Simulation summary

PbSe (space group Pm-3m) | PET-MAD-S 1.6 (machine-learned potential) | enthalpy of formation -0.42 eV/atom [experiment: PbSe (Fm-3m): formation enthalpy = -102.9 kJ/mol (298 K)]
Sn2ZrSe4Te2 (space group P-3m1) | rev-vdW-DF2 | enthalpy of formation -0.57 eV/atom